Computed values

| compound | space group | system | method | remark | result |
|---|---|---|---|---|---|
| Ag₂Ba₂Ca₃ | C2/m, no. 12 | - | rev-vdW-DF2 | doubtful: it relaxed to a cell whose proportions differ from the given one's by over 8% | volume 37.9 Å3/atom |
| As₈Ge₃SiZn₄ | C2, no. 5 | - | DFT (PBEsol) | - | E_form -0.10 eV/atom |
| CoF₆LiMgNa | R3, no. 146 | - | CAM-B3LYP | - | transverse acoustic velocity vT in polycrystalline form 3.355 km/s; ΘD (elastic) 501.9 K |
| Rb2AgCuBr4Cl2 | I4/mmm | Te substituting for Cl, 1 in 8 | HSE06 hybrid DFT | doubtful | calculated widest band gap in the vicinity of the Fermi level 0.429 eV; total magnetic moment per cell 0.998 Bohr magnetons |
| AlGa₃In₂P₆ | Cm, no. 8 | - | r2SCAN meta-GGA | - | average bond length from Ga to its 4 closest atoms 2.444 Å; average bond length from Al to its 4 closest atoms 2.434 Å |
| AgAu₂Mg₃Pt₂ | R3̄m, no. 166 | - | DFT (PBEsol) | doubtful | density of states within about 0.4 eV of the Fermi energy 0.409 states/eV per atom |
| Ta2MoPt5 | Cmmm | - | rev-vdW-DF2 | - | density of states within about 0.4 eV of the Fermi energy 0.586 states/eV per atom |
| BaCl₄Zn | Pbcn, no. 60 | - | r2SCAN meta-GGA | - | calculated widest band gap in the vicinity of the Fermi level 5.419 eV; calculated E_gap (HOMO-LUMO) 5.419 eV |
| (100)-oriented Fe₅Ir₄ surface | I4/mmm, no. 139 | film 7.8 angstroms in thickness | r2SCAN meta-GGA | - | average nearest-neighbour interatomic distance 2.583 Å; separation of the film's two opposite outermost atomic planes 6.516 Å; minimum nearest-neighbour distance 2.577 Å |
| La₃Sb | Pm3̄m, no. 221 | - | DFT (PBEsol) | - | E_form -0.67 eV/atom |
| Se₂Si₂TiZr | P4mm, no. 99 | - | r2SCAN meta-GGA | - | cell length a 3.519 Å; c lattice constant 8.677 Å |
| (110)-oriented MoNbW₂ surface | Fm3̄m, no. 225 | film 9.0 angstroms in thickness | r²SCAN+SOC | - | work function φ 4.65 eV |
| Sc₇Y | Fm3̄m, no. 225 | neutral Vac_{Sc} center (next to 10 Sc and 2 Y), 32-atom host supercell | HISS | - | density of states within about 0.4 eV of the Fermi energy 1.364 states/eV per atom |
| Co₅Pt₇ | Cm, no. 8 | - | EV93 | - | density of states within about 0.4 eV of the Fermi energy 1.025 states/eV per atom; spin polarization near the Fermi level -48.49 %; maximum local spin moment 1.951 Bohr magnetons |
| Se₁₀Sn₄Ti | P3̄m1, no. 164 | - | optPBE-vdW | - | E_form -0.48 eV/atom |
| Au₃CuMg | C2/c, no. 15 | neutral Au_{Mg} center, 30 atoms per supercell, pure elements as reference | MACE-MPA-0 (machine-learned potential) | - | defect formation energy 1.41 eV |
| (010)-oriented CN₂VZr₂ surface | Imm2, no. 44 | film 9.0 angstroms in thickness | r2SCAN meta-GGA | - | density of states within about 0.2 eV of the Fermi energy 0.350 states/eV per atom |
| Pb₆Se₅ | C2/m, no. 12 | Ga_{Pb} center (site 2 of 2), 1 out of 18 | r2SCAN meta-GGA | - | ΔE_sub 0.56 eV |
| BaAg2Bi2 | P4/nmm | (100) surface, 4.9 Å film | HSE12s | doubtful: it includes the strain energy of another functional's geometry | surface energy 0.51 J m-2 |
| (112̄0)-oriented GeO₆SiSn surface | P312, no. 149 | film 9.6 angstroms in thickness | r²SCAN+rVV10 | - | electron affinity χ 5.86 eV |
| (100)-oriented PPd₂Sn surface | Pnma, no. 62 | film 13.8 angstroms in thickness | MS-B86bl | - | density of states within about 0.2 eV of the Fermi energy 0.399 states/eV per atom |
| TaV₂W₃ | P4/mmm, no. 123 | - | r²SCAN-L | doubtful: it includes the strain energy of another functional's geometry | E_form -0.05 eV/atom |
| Pt₄Se₁₀Sn | P3̄m1, no. 164 | - | DFT-LDA | doubtful: it includes the strain energy of another functional's geometry | E_form -0.39 eV/atom |
| Y4CS3 | I4/mmm | (100) surface, 5.4 Å film | r2SCAN meta-GGA | - | work function φ 2.41 eV |
| (101̄0)-oriented CaSn₂Te₃ surface | P3̄m1, no. 164 | film 11.6 angstroms in thickness | TASK | - | VBM depth below vacuum 4.83 eV |
| (101̄0)-oriented hafnium nitride surface | P6₃/mmc, no. 194 | film 10.8 angstroms in thickness | HISS | doubtful: it includes the strain energy of another functional's geometry | surface energy 2.24 J m-2 |
| (101̄0)-oriented Ge₂Si surface | P3̄m1, no. 164 | H-terminated 13.7 Å slab | MS1 | - | VBM depth below vacuum 4.67 eV |
| (100)-oriented Ni₂RuW surface | I4/mmm, no. 139 | film 5.4 angstroms in thickness | optPBE-vdW | - | density of states within about 0.2 eV of the Fermi energy 1.444 states/eV per atom |
| Y5RuCu4 | P4/mmm | (110) surface, 9.6 Å film | r2SCAN meta-GGA | - | surface energy 1.24 J m-2 |
| (100)-oriented Ni₄Sb₂Y surface | P4₂/mnm, no. 136 | film 11.1 angstroms in thickness | DFT (PBEsol) | - | calculated VBM–CBM gap 0.00 eV |
| zircon-type yttrium chromate(V) | - | (110) surface plane, film 7.5 angstroms in thickness | DFT (PBEsol) | - | density of states within about 0.2 eV of the Fermi energy 0.576 states/eV per atom; spin polarization near the Fermi level 99.11 %; maximum local spin moment 1.502 Bohr magnetons |
| NbW3Se4Te4 | Pm | neutral Nb-on-Te antisite (site 2 of 4), 24-atom cell | r2SCAN meta-GGA | - | density of states within about 0.4 eV of the Fermi energy 0.380 states/eV per atom |